First-principles data

HSE06 hybrid DFT run on manganese atom replacing tungsten next to a missing sulfur atom in a free-standing 2H-WS₂ monolayer (remark: may be a broken-symmetry spin state; such sites, shapes and spins missed their lab check) finished: net spin moment (charge +1) = 2 μB, net spin moment (charge 0) = 1 μB, net spin moment (charge -1) = 2 μB
r2SCAN meta-GGA run on vacancy-compensated Zn-doped Pca2₁ ZrO₂, Zn on 3.12% of cation sites and vacancies on 1.56% of O sites, (111) layer strained biaxially by 0%, random alloy modelled by a single Zr₃₁ZnO₆₃ SQS, no domain walls, long axis as 1 and polarization direction as 3, fluorite taken as the nonpolar reference (remark: not checked against measurements) finished: piezoelectric constant e33 = -1.35 C/m², piezoelectric constant e31 = -1.92 C/m², piezoelectric constant e32 = -1.91 C/m², piezoelectric constant e15 = -0.28 C/m², piezoelectric constant e24 = 0.68 C/m²
r2SCAN+rVV10//rev-vdW-DF2 run on CH₃ loss from Si(CH₃)(OC(CH₃)(CHC(CH₃)(O)))* on Cu(111) to give SiOC(CH₃)(CHC(CH₃)(O))* and CH₃* (remark: the same calculation in rev-vdW-DF2 missed its lab check) finished: activation barrier from the adsorbed reactant = 1.60 eV
LC-ωPBE-D3(BJ)/SMD//B3LYP-D4 run on Si-H oxidation of SiHF₂-H by HO₂⁻(aq), 3 additional explicit water molecules, 1 M etchant, stepwise oxidation (remark: this method missed its lab check) finished: Gibbs energy barrier at 25 °C (largest rise from the reactants or any minimum reached first) = 104.7 kJ/mol, log10 of the Eyring rate per bond in s⁻¹ (25 °C, 1 mol/L of etchant) = -5.5
ωB97M-V//ωB97X-D3(BJ) run on gaseous Mg(tBu)Cl, name: (tert-butyl)chloromagnesium (remark: not checked against measurements) finished: vertical ionization energy = 8.45 eV, adiabatic ionization energy = 7.68 eV, vertical electron affinity = 0.01 eV, adiabatic electron affinity = 0.60 eV, anion vertical detachment energy = 1.15 eV
transition-state theory on rev-vdW-DF2//r2SCAN+rVV10 run on bare W(110), bis(2,4-dimethylpentadienyl)ruthenium adsorbed, 1.13 nm² cell (remark: this method missed its lab check on desorption; crowded by its periodic images; the adsorbed molecule has a nearly broken bond) finished: Arrhenius activation energy of molecular desorption (250 °C) = 4.90 eV, log10 of the rate constant of molecular desorption in s⁻¹ (150 °C) = -39.3, log10 of the rate constant of molecular desorption in s⁻¹ (250 °C) = -28.1, log10 of the rate constant of molecular desorption in s⁻¹ (350 °C) = -20.6, log10 of the rate constant of molecular desorption in s⁻¹ (450 °C) = -15.1
HSE06 on r2SCAN geometries run on amorphous In-Ga-Zn oxide (In:Ga:Zn = 2:1:1), O atom (bonded to 4 In; to 2 In and 1 Ga without the defect; 2.58 Å from the defect) at interstitial H (charge -1; as H on metal; nearest metals Ga at 1.5 Å, In at 2.3 Å, In at 2.9 Å, In at 3.1 Å and In at 3.3 Å) (remark: such values missed their lab check; a learned potential made the glass; usually not the lowest form at this charge; includes a lasting rearrangement of the glass) finished: quadrupole coupling C_Q of ¹⁷O = 2.02 MHz
r2SCAN+rVV10 run on monoclinic (P21/c) Hf0.5Zr0.5O2 with Mg on 3.12% of the cation sites, compensating vacancies on 1.56% of the O sites and uncompensated vacancies on 3.12% of the O sites, stress-free, one quasi-random Zr16Hf15MgO61 cell (remark: not checked against measurements) finished: shortest edge of the pseudocubic cell = 5.107 Å, middle edge of the pseudocubic cell = 5.188 Å, longest edge of the pseudocubic cell = 5.276 Å
HSE06 hybrid DFT run on near-interface O interstitial in SiO₂/Si(110), 7.9 Å into the Si from interface 1, bonded to 2 Si at charge 0 (remark: one site in one model; shallow levels aren't counted) finished: stable charge across the gap of Si = 0.00 e
r2SCAN + SOC run on YGa₆ (space group P4/nbm, tetragonal), r2SCAN lattice parameters and atomic positions finished: mean Fermi velocity = 10.9 ×10⁵ m/s
transition-state theory on r2SCAN+rVV10 run on SiO₂ (amorphous, dried, strained exposed Si, 1.4 free OH/nm²), reaction Mo(CO)6 → MoC6O6* (in which the surface's Si-O bond parts), surface cell area 1.45 nm², p = 10 Pa (remark: this method missed its lab check on sticking probabilities; one patch of a glass that a learned potential made; the product can fall back, so it assumes a further step that takes 1 s; the slab has a lower form; with estimated vibrations) finished: log10 of the net rate per site in s⁻¹, ignoring competing reactions (150 °C) = -9.7, log10 of the net rate per site in s⁻¹, ignoring competing reactions (250 °C) = -9.9, log10 of the net rate per site in s⁻¹, ignoring competing reactions (350 °C) = -10.4, log10 of the net rate per site in s⁻¹, ignoring competing reactions (450 °C) = -10.7
ωB97M-V//ωB97X-D3(BJ) run on the gas-phase dissociation V(SiH3)Cl3⁻ → VCl3 + SiH3⁻ (remark: not checked against measurements) finished: dissociation energy at 0 K = 3.59 eV
scalar-relativistic Hartree-Fock run on pair of neutral S and Bi atoms in vacuum, unrestricted formalism, lowest electronic state obtained (remark: unlike r2SCAN's) finished: net number of unpaired spins (0.4 Å apart) = 3, net number of unpaired spins (0.45 Å apart) = 5
HSE06 hybrid DFT run on ferroelectric orthorhombic HfO₂, O interstitial (Oᵢ), charge state -1, total spin 1/2, approximate point group C1 (remark: this charge is never the stable one; the electron may be partly the host's own) finished: net spin on all the Hf atoms = -0.01 electrons, net spin on all the O atoms = 1.01 electrons
r2SCAN meta-GGA run on CoSi₂ (space group Fm3̄m, cubic), unsupported nanowire of diameter 1.64 nm with its axis along [100], made, 90 atoms/cell, cell formula Co₃₀Si₆₀, 300 K, I ∥ wire axis, site-projected within atomic spheres (remark: partly reconstructed from the ideal cut; the k-mesh may miscount a channel) finished: share of the ballistic conductance (on the undercoordinated atoms) = 50.0 %
ωB97M-V//r2SCAN+rVV10 run on hydroxylated α-Al₂O₃(0001) with 5.1 terminal OH and 5.1 bridging OH per nm², with HF adsorbed, undissociated, 0.73 molecules/nm² (remark: not checked against measurements; at best metastable, as a reacted form is lower in r2SCAN+rVV10) finished: adsorption energy (negative if bound) = -0.80 eV
transition-state theory on CCSD(T)//PBE0-D3(BJ) run on gas-phase reaction GaCp + H2O → Ga(OH) + CpH (remark: not checked against measurements; the barrier from the reactants' complex may be much higher) finished: log10 of the rate per molecule in s⁻¹ under 100 Pa of the co-reactant (200 °C) = -5.7, log10 of the rate per molecule in s⁻¹ under 100 Pa of the co-reactant (300 °C) = -4.1, log10 of the rate per molecule in s⁻¹ under 100 Pa of the co-reactant (400 °C) = -3.0
HSE06 on r2SCAN+rVV10 geometries run on HfO₂:Ti (12.5 cat%) in the monoclinic P21/c phase, Hf₂₈Ti₄O₆₄ SQS supercell, one configuration, matched to the polar phase's (001) plane at 0% biaxial strain, own lowest-energy orientation (remark: not checked against measurements) finished: calculated band gap (counting any defect levels) = 4.69 eV
harmonic transition-state theory on optB88-vdW//rev-vdW-DF2 run on TiHCl(a) → TiCl(a) + H(a) on TiN(100)-N/Ti (remark: the same calculation in rev-vdW-DF2 missed its lab check on barriers; the saddle has no imaginary mode on a rigid slab) finished: log10 of the forward rate constant in s⁻¹ (200 °C) = -3.4, log10 of the forward rate constant in s⁻¹ (300 °C) = -0.6, log10 of the forward rate constant in s⁻¹ (400 °C) = 1.4, log10 of the backward rate constant in s⁻¹ (300 °C, per site at unit coverages) = 10.4
PBEsol ΔSCF on r2SCAN+rVV10 geometries run on (0001) face of ruthenium with 25% of its hcp hollows filled by oxygen in a 2×2 superstructure, N atom (bonded to 2 C and Ti; one of 2 alike) of intact adsorbed Ti(NMe2)4, areal coverage of 0.99 per square nanometer (remark: its lab check passed, but had no case like this) finished: core-level N 1s binding energy (from the Fermi level, calibrated to one measured line) = 398.24 eV
HSE06 on r2SCAN+rVV10 geometries run on Hf₀.₅Zr₀.₅O₂:Ce (Pca2₁, Ce on 6.25% of cation sites), Hf₁₅Zr₁₅Ce₂O₆₄ SQS (one configuration), (111) film strained biaxially by +1%, collective polarization reversal, o-t-o path finished: calculated band gap (at the transition state) = 4.12 eV
r2SCAN + SOC + Boltzmann transport with a constant mean free path run on La₃V₂N₆ (space group I4/mmm, tetragonal), r2SCAN lattice parameters and atomic positions (remark: not checked against measurements) finished: transverse orbital magnetoresistance Δρ/ρ (averaged over three axes, with field times mean free path at 100 T nm) = 1.2 %, transverse orbital magnetoresistance Δρ/ρ (averaged over three axes, with field times mean free path at 1000 T nm) = 38 %, longitudinal orbital magnetoresistance Δρ/ρ (averaged over three axes, with field times mean free path at 100 T nm) = 0.49 %, longitudinal orbital magnetoresistance Δρ/ρ (averaged over three axes, with field times mean free path at 1000 T nm) = 9.3 %
rev-vdW-DF2 run on reaction CoO(iPr-amd)* → Co(iPr-amd)* + O* on Co(0001), iPr-amd: N,N'-diisopropylacetamidinate (remark: the saddle has no imaginary mode on a rigid slab; the barrier may be far too high, as the path may not begin at the reactant's lowest pose) finished: Co-O distance in the transition state (breaking bond) = 2.98 Å, net Bader charge on the adsorbate in the transition state = -1.26 e, zero-point correction to the forward barrier = -0.05 eV
r2SCAN+rVV10 run on one Ti atom on suspended single-layer 1H-MoSe₂ containing one Mo vacancy, at its adsorption site (remark: this method missed its lab check) finished: distance from the sheet's mid-plane = 0.00 Å
ωB97M-V//ωB97X-D3(BJ) run on gas-phase dissociative electron attachment e⁻ + PCl2(NEtMe) → PCl2⁻ + NEtMe (remark: not checked against measurements) finished: thermochemical threshold energy at 0 K = 1.49 eV
ωB97M-V//ωB97X-D3(BJ) run on gaseous Ru(OAc), name: (acetato)ruthenium finished: change in the cation's energy on relaxing from the neutral's geometry = -0.58 eV
transition-state theory on HSE06-D3(BJ)//r2SCAN+rVV10 run on 2×1-reconstructed Si(100) with both atoms of each dimer terminated by one Cl apiece, SiH4 adsorbed, 1.18 nm² periodic slab model (remark: not checked against measurements) finished: Arrhenius activation energy of molecular desorption (250 °C) = 0.05 eV, log10 of the rate constant of molecular desorption in s⁻¹ (150 °C) = 12.4, log10 of the rate constant of molecular desorption in s⁻¹ (250 °C) = 12.5, log10 of the rate constant of molecular desorption in s⁻¹ (350 °C) = 12.6, log10 of the rate constant of molecular desorption in s⁻¹ (450 °C) = 12.6
transition-state theory on r2SCAN+rVV10 run on hydroxylated m-ZrO₂(1̄11) with 4.5 bridging OH/nm², reaction Ru(tmm)(CO)3 → Ru(tmm)(CO)2* + CO (Ru(tmm)(CO)3 = tricarbonyl(trimethylenemethane)ruthenium) at a full inhibitor layer of acetic acid (bound by AcOH + OH* → C2H3O2* + H2O; 4.5 per nm²), less one molecule per cell,, surface cell area 1.33 nm², p = 10 Pa (remark: not checked against measurements; no saddle was found; the products lie above the transition state; with estimated vibrations) finished: log10 of the net rate per site in s⁻¹, ignoring competing reactions (150 °C) = -13.4, log10 of the net rate per site in s⁻¹, ignoring competing reactions (250 °C) = -10.8, log10 of the net rate per site in s⁻¹, ignoring competing reactions (350 °C) = -9.0
r2SCAN+rVV10 run on tetragonal P4mm BaTiO₃(001) ferroelectric capacitor with Ir(001) electrodes under short-circuit boundary conditions, 17 cation planes thick, ending in BaO, fcc Ir strained to fit the film, abrupt single-domain model (remark: the same calculation in HSE06 missed its lab check; carriers spilled into the film in r2SCAN+rVV10, so barriers and fields reflect a pinned band edge, not the interface) finished: electron barrier (interface that the polarization points away from) = -0.29 eV, electron barrier (interface that the polarization points toward) = 0.80 eV, hole barrier (interface that the polarization points away from) = 2.53 eV, hole barrier (interface that the polarization points toward) = 1.44 eV
DFT (PBEsol) run on isolated Mn adatom on single-layer WSe₂, adsorption only, no surface reaction (remark: the same calculation in r2SCAN+rVV10 missed its lab check) finished: binding energy against the free atom (positive if bound) = 0.80 eV
r2SCAN meta-GGA run on am-InGaZnO₄, In atom (neighbours O at 2.09, 2.17, 2.25, 2.26 and 2.50 Å; nearest metal Zn at 3.22 Å; 2.15 Å from the defect) with the most spin in its sphere at an O vacancy holding one H (charge 0; as H on metal; the missing O was bonded to 2 In, 1 Ga and 1 Zn; nearest metals In at 1.9 Å, In at 2.1 Å, Zn at 2.2 Å, Ga at 3.3 Å and Ga at 3.4 Å) (remark: a learned potential made the glass; it may ionize in a larger cell; this form is never the stable one in HSE06) finished: net s spin on the atom (in its PAW sphere) = 0.115 electrons, net p spin on the atom (in its PAW sphere) = 0.075 electrons, net d spin on the atom (in its PAW sphere) = 0.005 electrons
HSE06 ΔSCF run on ZrO₂/SiO₂/Si(001), Si atom (bonded to 4 O at 1.61 to 1.65 Å; 2.5 Å into the amorphous SiO2 from the Si/SiO2 interface at the channel's lower face) in a stack (remark: atoms' shifts narrowly missed their lab check; one small model of the interface; the frozen core made Si's shifts 12% too large in test molecules; includes this model's interface dipole) finished: core-level Si 2p binding-energy shift (relative to the mean line inside the Si) = 3.16 eV